Relaxed structures from a DFT study of Ni on In's site at the In core of the 30° Shockley partial in InP (F-43m)

They can include metastable forms and reference structures, such as a clean host or a free molecule. Learned potentials proposed many of the starting structures, and made any amorphous part.

The defect in the dipole's cell (In287NiP288, net moment 1 μB), relaxed in r2SCAN:
576
Lattice="22.3452 -20.4671 0.9988 21.172 20.4671 -0.9253 0 0 16.707" pbc="T T T"
P 13.004 9.797 -0.401
In 29.912 10.63 -0.334
In 15.427 10.659 -0.285
P 15.448 13.228 -0.278
P 17.895 6.393 -0.221
P 25.142 6.372 -0.181
In 20.316 7.229 -0.182
In 27.547 7.219 -0.237
P 20.284 9.785 -0.204
P 27.512 9.775 -0.248
In 22.699 10.628 -0.197
P 22.698 13.185 -0.165
In 25.105 14.033 -0.197
In 17.878 14.061 -0.188
P 22.809 2.966 -0.092
In 17.971 3.84 -0.145
In 25.215 3.816 -0.11
P 17.944 16.621 -0.11
P 25.129 16.589 -0.118
In 20.372 17.479 -0.074
In 15.864 0.443 0.042
In 22.946 0.413 0.044
P 13.525 -0.481 0.143
P 18.295 -3.835 0.209
In 20.703 -2.986 0.177
In 27.995 -2.979 0.249
In 13.55 -3.037 0.295
P 30.526 -7.224 0.399
P 32.964 -3.731 0.376
In 11.178 -6.574 0.485
In 32.941 -6.308 0.489
P 11.228 -4.057 0.495
P 8.739 -7.293 0.622
In 6.348 -3.013 0.738
In 35.399 -2.913 0.828
P 6.392 -0.448 0.873
In 4.058 0.467 0.99
P 42.897 -0.425 1.064
In 40.481 0.43 1.098
P 35.584 -0.378 1.215
P 4.408 3.002 1.242
In 6.859 3.833 1.305
P 6.921 6.39 1.422
In 35.903 3.878 1.499
P 35.963 6.431 1.55
P 9.977 -0.642 1.634
In 9.359 7.209 1.62
P 11.894 2.922 1.721
P 33.501 3.118 1.68
In 31.163 7.241 1.691
P 31.138 9.796 1.727
In 11.791 10.68 1.668
In 14.304 3.83 1.85
P 14.244 6.388 1.769
P 28.766 6.38 1.841
P 16.646 9.803 1.815
In 26.314 10.622 1.849
In 28.833 3.821 1.909
P 21.527 6.377 1.915
In 16.666 7.242 1.853
In 23.94 7.22 1.91
P 23.904 9.778 1.889
In 19.069 10.644 1.878
P 19.082 13.204 1.905
P 26.306 13.179 1.877
In 21.499 14.051 1.927
P 31.24 -0.454 2.017
P 19.186 2.977 1.966
P 26.432 2.967 1.98
In 21.602 3.821 1.988
P 21.555 16.611 2.011
In 23.969 17.471 1.992
P 24.182 -0.441 2.132
In 12.246 0.41 2.145
In 19.357 0.427 2.15
In 26.584 0.415 2.106
In 21.917 -16.623 2.233
P 16.953 -0.427 2.193
P 19.505 -17.483 2.27
P 21.997 -14.064 2.327
In 24.414 -13.213 2.338
In 21.994 -6.392 2.343
P 21.93 -3.837 2.27
In 17.104 -2.981 2.303
In 24.344 -2.993 2.282
In 33.491 0.653 2.318
In 17.192 -13.197 2.39
P 24.441 -10.654 2.372
P 17.199 -10.642 2.423
In 19.606 -9.795 2.374
In 26.862 -9.808 2.42
P 19.582 -7.239 2.359
P 26.853 -7.25 2.391
In 14.752 -6.41 2.447
P 14.71 -3.852 2.41
P 29.23 -3.841 2.369
In 31.649 -2.948 2.408
In 29.274 -6.396 2.468
In 9.964 -3.109 2.478
P 31.725 -10.683 2.565
In 12.375 -9.833 2.562
P 12.358 -7.281 2.607
P 34.157 -7.212 2.603
In 7.537 -6.448 2.721
In 36.59 -6.388 2.815
P 7.561 -3.894 2.777
In 7.824 0.427 2.803
P 36.648 -3.829 2.894
In 39.094 -3.002 2.996
P 2.946 -0.434 3.087
In 0.547 0.436 3.129
P 39.352 -0.454 3.204
In 36.964 0.386 3.285
P 8.136 2.928 3.377
P 37.089 2.964 3.552
In 10.593 3.727 3.747
P 10.583 6.311 3.731
In 34.776 7.263 3.658
In 32.382 3.972 3.814
P 32.351 6.5 3.804
In 12.999 7.219 3.838
P 13.002 9.793 3.777
In 29.939 10.625 3.835
In 27.568 7.227 3.936
P 27.529 9.784 3.927
In 15.427 10.646 3.9
P 15.449 13.209 3.918
P 15.527 2.972 3.976
P 30.038 2.962 3.99
In 17.953 3.823 4.035
P 17.885 6.382 3.954
P 25.16 6.375 3.995
In 20.306 7.227 3.993
P 20.282 9.786 3.967
In 22.698 10.636 3.976
P 22.709 13.197 4.006
In 17.874 14.049 4
In 25.121 14.051 3.976
P 22.826 2.97 4.084
In 25.233 3.817 4.065
P 17.936 16.607 4.093
P 25.186 16.614 4.052
In 20.357 17.467 4.112
P 27.741 -0.454 4.236
P 20.599 -0.433 4.225
In 15.664 0.426 4.242
In 23 0.419 4.222
In 30.13 0.385 4.162
P 23.118 -17.475 4.319
In 25.541 -16.614 4.332
In 18.307 -16.627 4.375
P 25.624 -14.057 4.43
In 20.793 -13.209 4.423
P 23.207 -7.243 4.439
P 18.322 -3.838 4.385
P 25.565 -3.847 4.39
In 20.725 -2.986 4.355
In 27.986 -2.998 4.434
P 13.224 -0.438 4.371
P 18.386 -14.065 4.464
In 28.049 -13.21 4.501
P 20.811 -10.649 4.461
P 28.088 -10.648 4.52
In 16.002 -9.801 4.523
In 23.225 -9.8 4.457
P 15.977 -7.249 4.519
In 18.379 -6.393 4.451
In 25.626 -6.402 4.468
In 13.476 -2.99 4.476
P 13.603 -10.66 4.62
In 30.516 -9.796 4.634
P 30.531 -7.224 4.574
P 32.985 -3.729 4.555
In 11.116 -6.37 4.67
In 32.949 -6.311 4.666
P 11.059 -3.776 4.688
P 8.739 -7.282 4.797
In 6.432 -3.004 4.904
In 35.453 -2.969 5.001
P 6.729 -0.442 4.992
In 4.281 0.427 5.121
In 33.599 0.641 5.126
P 42.868 -0.44 5.275
In 40.477 0.433 5.343
P 35.854 -0.47 5.437
P 4.441 2.981 5.402
In 6.881 3.816 5.46
P 6.931 6.379 5.584
In 35.954 3.896 5.665
P 35.98 6.444 5.736
In 9.362 7.208 5.788
In 11.791 10.68 5.845
P 11.841 2.886 5.928
P 33.574 3.087 5.877
P 14.228 6.363 5.95
In 31.16 7.26 5.929
P 31.138 9.81 5.924
In 14.273 3.798 6.038
P 28.768 6.379 6.023
In 16.655 7.223 6.03
P 16.644 9.785 5.996
In 26.311 10.618 6.019
P 19.192 2.979 6.136
In 28.839 3.819 6.067
P 21.527 6.379 6.086
In 23.94 7.221 6.077
P 23.902 9.778 6.061
In 19.068 10.63 6.054
P 19.09 13.189 6.081
P 26.297 13.174 6.056
In 21.505 14.046 6.101
P 31.496 -0.377 6.24
P 26.439 2.965 6.163
In 21.605 3.823 6.157
P 21.57 16.604 6.18
In 23.98 17.477 6.15
P 16.974 -0.434 6.289
P 24.19 -0.438 6.337
In 19.371 0.428 6.282
In 26.594 0.413 6.335
In 21.917 -16.615 6.416
P 19.506 -17.477 6.456
P 21.998 -14.056 6.506
In 24.412 -13.199 6.516
P 24.445 -10.641 6.548
P 19.584 -7.234 6.545
In 21.996 -6.39 6.525
P 14.711 -3.859 6.536
P 21.932 -3.834 6.458
P 29.263 -3.816 6.544
In 17.104 -2.987 6.459
In 24.347 -2.991 6.466
In 17.209 -13.188 6.568
P 17.205 -10.634 6.609
In 19.612 -9.79 6.556
In 26.868 -9.796 6.6
P 26.866 -7.235 6.568
In 14.758 -6.415 6.605
In 29.291 -6.378 6.643
In 31.686 -2.907 6.587
In 12.103 0.401 6.565
P 31.726 -10.684 6.74
In 12.377 -9.834 6.702
P 12.361 -7.283 6.698
P 34.156 -7.212 6.785
In 7.531 -6.465 6.903
In 9.926 -3.108 6.916
In 36.591 -6.398 7.01
P 7.528 -3.915 6.994
P 36.644 -3.84 7.108
In 39.081 -2.986 7.19
P 3.005 -0.428 7.18
In 7.677 0.444 7.227
In 0.61 0.439 7.256
P 39.299 -0.432 7.441
In 36.906 0.476 7.562
P 8.088 2.964 7.577
P 9.93 -0.632 7.739
P 37.101 3.022 7.753
In 34.768 7.274 7.84
In 10.559 3.745 7.943
P 10.573 6.324 7.91
In 32.413 3.832 8.015
P 32.378 6.401 7.993
In 12.995 7.221 8.015
P 13.002 9.794 7.953
In 29.915 10.624 8.02
P 15.555 2.977 8.148
P 17.892 6.393 8.131
In 27.551 7.217 8.11
P 20.282 9.786 8.147
P 27.514 9.773 8.102
In 15.431 10.639 8.08
P 15.46 13.201 8.102
P 30.027 2.991 8.177
In 17.968 3.841 8.206
In 25.221 3.817 8.237
P 25.144 6.373 8.169
In 20.313 7.23 8.168
In 22.697 10.629 8.153
P 22.697 13.186 8.186
In 17.887 14.043 8.173
In 25.104 14.034 8.153
P 25.128 16.59 8.234
In 30.295 0.455 8.336
P 22.814 2.968 8.258
P 17.963 16.601 8.256
In 20.387 17.47 8.287
P 20.548 -0.428 8.406
P 27.875 -0.426 8.413
In 15.86 0.443 8.393
In 22.958 0.415 8.402
P 23.139 -17.473 8.486
In 25.561 -16.613 8.491
In 20.707 -2.981 8.532
P 13.522 -0.481 8.495
In 18.335 -16.614 8.568
P 18.396 -14.054 8.647
P 25.632 -14.056 8.596
In 20.803 -13.201 8.605
P 20.821 -10.642 8.639
In 23.235 -9.792 8.637
P 23.22 -7.235 8.616
In 18.365 -6.388 8.63
In 25.639 -6.388 8.645
P 18.298 -3.83 8.564
P 25.588 -3.83 8.565
In 13.549 -3.038 8.648
In 28.011 -2.978 8.608
In 28.06 -13.219 8.668
P 28.092 -10.654 8.694
In 15.986 -9.796 8.703
P 15.957 -7.238 8.7
P 32.971 -3.729 8.745
P 13.577 -10.635 8.8
In 30.517 -9.798 8.81
P 30.529 -7.224 8.753
In 11.177 -6.574 8.838
In 32.946 -6.312 8.847
P 11.226 -4.057 8.848
P 8.74 -7.298 8.975
In 6.347 -3.013 9.089
In 35.421 -2.932 9.187
P 6.391 -0.447 9.225
In 4.057 0.468 9.342
P 42.974 -0.44 9.435
In 40.584 0.429 9.486
P 35.643 -0.397 9.613
P 4.407 3.003 9.593
In 6.859 3.834 9.657
P 6.921 6.391 9.776
In 35.961 3.898 9.885
P 35.976 6.445 9.913
P 9.974 -0.641 9.983
In 9.359 7.209 9.974
In 11.792 10.68 10.023
P 11.892 2.921 10.074
P 14.243 6.386 10.122
In 31.159 7.253 10.076
P 31.136 9.805 10.092
P 33.573 3.086 10.155
In 14.302 3.829 10.203
P 28.762 6.389 10.195
In 16.667 7.235 10.21
P 16.65 9.794 10.18
P 23.902 9.78 10.239
In 19.072 10.636 10.235
In 26.311 10.624 10.196
P 26.304 13.181 10.228
P 19.183 2.978 10.316
P 26.427 2.968 10.33
In 21.597 3.824 10.334
In 28.82 3.833 10.264
P 21.523 6.379 10.264
In 23.936 7.223 10.256
P 19.089 13.195 10.267
In 21.505 14.045 10.285
In 23.975 17.469 10.349
P 21.564 16.604 10.374
P 16.948 -0.426 10.544
P 24.205 -0.434 10.486
P 31.399 -0.412 10.527
In 12.243 0.409 10.497
In 19.35 0.428 10.497
In 26.616 0.417 10.472
P 19.54 -17.48 10.634
In 21.944 -16.615 10.591
P 21.937 -3.831 10.624
In 24.352 -2.986 10.637
P 22.009 -14.057 10.684
In 17.207 -13.188 10.746
In 24.424 -13.206 10.693
P 24.448 -10.646 10.727
In 19.613 -9.789 10.728
P 19.587 -7.233 10.713
P 26.862 -7.238 10.746
In 22 -6.387 10.697
P 29.248 -3.822 10.728
In 17.103 -2.981 10.656
P 17.205 -10.635 10.778
In 26.869 -9.799 10.774
In 14.752 -6.409 10.802
In 29.285 -6.382 10.821
P 14.709 -3.85 10.763
In 9.962 -3.107 10.83
In 31.675 -2.95 10.797
P 31.726 -10.682 10.921
In 12.374 -9.828 10.92
In 33.67 0.648 10.932
P 12.357 -7.276 10.962
P 34.157 -7.211 10.964
In 7.535 -6.444 11.07
P 7.559 -3.891 11.128
In 36.59 -6.387 11.179
In 7.823 0.427 11.155
P 36.649 -3.826 11.265
In 39.103 -3.022 11.352
P 2.971 -0.438 11.45
In 0.58 0.437 11.507
P 39.424 -0.479 11.566
In 37.075 0.401 11.615
P 8.135 2.928 11.73
P 37.144 2.97 11.918
In 34.771 7.261 12.021
In 10.593 3.727 12.101
P 10.584 6.311 12.085
P 13.003 9.792 12.131
In 32.365 3.948 12.238
P 32.352 6.479 12.176
In 13 7.218 12.192
In 29.929 10.643 12.188
P 15.526 2.972 12.329
P 17.886 6.379 12.311
P 25.149 6.38 12.343
In 20.307 7.225 12.348
In 27.554 7.236 12.285
P 20.285 9.783 12.325
P 27.523 9.792 12.277
In 15.427 10.649 12.258
In 22.7 10.633 12.332
P 15.45 13.214 12.278
In 25.124 14.049 12.331
P 22.814 2.971 12.43
P 30.004 2.994 12.351
In 17.954 3.821 12.389
In 25.217 3.823 12.41
P 22.713 13.194 12.364
In 17.878 14.045 12.358
P 25.19 16.612 12.41
P 17.939 16.602 12.455
In 20.36 17.464 12.47
P 20.587 -0.436 12.57
P 27.785 -0.433 12.6
In 15.662 0.426 12.595
In 22.984 0.42 12.557
In 30.18 0.441 12.611
P 23.131 -17.472 12.682
In 18.348 -16.61 12.738
In 25.552 -16.612 12.69
P 18.319 -3.841 12.737
P 25.577 -3.835 12.744
In 20.722 -2.988 12.706
P 13.222 -0.437 12.724
P 18.398 -14.053 12.822
P 25.629 -14.054 12.786
In 20.804 -13.2 12.78
P 20.817 -10.641 12.815
In 23.231 -9.793 12.812
P 23.214 -7.235 12.793
In 18.377 -6.396 12.804
In 25.634 -6.391 12.824
In 13.476 -2.989 12.83
In 27.999 -2.977 12.795
In 28.053 -13.207 12.856
P 28.09 -10.645 12.874
In 15.999 -9.805 12.879
P 15.975 -7.252 12.873
P 30.527 -7.22 12.93
P 32.968 -3.741 12.928
P 13.6 -10.663 12.975
In 30.515 -9.793 12.989
In 11.114 -6.366 13.024
In 32.945 -6.317 13.029
P 11.058 -3.772 13.041
P 8.734 -7.268 13.149
In 6.434 -3.004 13.259
In 35.395 -2.869 13.306
P 6.737 -0.442 13.35
P 35.536 -0.284 13.539
In 4.291 0.427 13.486
P 42.876 -0.443 13.638
In 40.489 0.435 13.715
Ni 33.539 0.582 13.755
P 4.446 2.982 13.762
In 6.884 3.817 13.816
P 6.934 6.38 13.939
In 35.863 3.828 13.996
P 35.953 6.391 14.084
In 9.364 7.21 14.142
P 33.544 2.799 14.159
In 11.795 10.682 14.199
P 11.842 2.887 14.282
P 14.23 6.364 14.304
In 31.143 7.284 14.273
P 31.129 9.828 14.271
In 14.275 3.798 14.393
In 28.796 3.843 14.426
P 21.526 6.377 14.441
P 28.751 6.4 14.372
In 16.657 7.224 14.386
In 23.939 7.22 14.433
P 16.646 9.786 14.351
P 23.902 9.776 14.417
In 19.07 10.63 14.411
In 26.31 10.619 14.376
P 19.092 13.189 14.44
P 26.298 13.173 14.412
P 19.191 2.977 14.491
P 26.406 2.969 14.507
In 21.604 3.821 14.512
In 21.507 14.045 14.457
P 21.57 16.604 14.538
In 23.982 17.476 14.507
P 16.971 -0.436 14.641
P 31.619 -0.257 14.611
In 19.367 0.426 14.632
P 24.15 -0.446 14.673
In 26.541 0.414 14.654
P 19.521 -17.476 14.821
In 21.929 -16.611 14.778
P 21.925 -3.841 14.809
In 17.102 -2.989 14.812
In 24.339 -2.996 14.816
P 22.003 -14.054 14.863
In 17.182 -13.216 14.921
In 24.417 -13.194 14.872
P 24.45 -10.636 14.903
In 19.601 -9.802 14.909
P 19.577 -7.244 14.897
P 26.876 -7.223 14.922
In 21.99 -6.397 14.878
P 14.71 -3.859 14.889
P 29.284 -3.782 14.901
In 31.698 -2.812 14.941
In 12.105 0.402 14.921
P 17.193 -10.656 14.961
In 26.873 -9.786 14.954
In 14.757 -6.415 14.959
In 29.301 -6.351 14.999
P 31.729 -10.681 15.093
In 12.374 -9.832 15.056
P 12.36 -7.282 15.051
P 34.157 -7.211 15.139
In 7.529 -6.46 15.26
In 36.576 -6.341 15.339
In 9.928 -3.106 15.271
P 7.529 -3.911 15.35
P 36.606 -3.766 15.416
In 39.058 -2.966 15.528
P 3 -0.429 15.539
In 0.604 0.436 15.623
In 7.682 0.444 15.585
P 39.165 -0.405 15.734
In 36.717 0.479 15.781
P 8.091 2.964 15.933
P 9.933 -0.632 16.097
P 37.06 3.008 16.084
In 32.394 3.8 16.219
In 34.751 7.259 16.181
In 10.562 3.747 16.298
P 10.576 6.326 16.264
P 32.363 6.381 16.301
In 12.997 7.223 16.369
P 15.557 2.977 16.503
P 29.995 2.997 16.504
In 30.173 0.447 16.579
P 27.78 -0.437 16.728
P 23.141 -17.475 16.849
In 25.562 -16.614 16.849
P 20.538 -0.433 16.759
In 18.296 -16.625 16.908
P 25.576 -3.84 16.917
P 18.381 -14.065 16.998
P 25.632 -14.057 16.952
In 20.789 -13.209 16.956
In 28.06 -13.22 17.022
P 20.813 -10.65 16.991
P 28.091 -10.654 17.047
In 23.227 -9.8 16.989
P 23.213 -7.242 16.969
In 18.361 -6.393 16.983
In 25.632 -6.395 16.997
P 13.572 -10.648 17.148
In 15.98 -9.805 17.054
P 15.953 -7.246 17.052
In 30.516 -9.797 17.161
